DFT results

Q: What does transition-state theory on optB88-vdW//r2SCAN+rVV10 give for the reaction O-[C4H12NSi]* + Ru(EtCp)2 → O-Ru(EtCp)* + [C4H12NSi]EtCp* (Ru(EtCp)2 = bis(ethylcyclopentadienyl)ruthenium) at a full inhibitor layer of bis(dimethylamino)dimethylsilane (bound by SiMe2(NMe2)2 + H* → SiC4H12N* + C2H7N; 2.3 per nm²), less one molecule per cell, on hydroxylated monoclinic ZrO₂ (1̄11) surface with a bridging OH density of 4.5 nm⁻² (in-plane cell area 1.33 nm², pressure of the gas 10 Pa) (remark: not checked against measurements; from a constrained structure, not a true saddle; with estimated vibrations)?
A: The log10 k_fwd (k_fwd in s⁻¹, adsorbed reactant) at 250 °C is -51.6.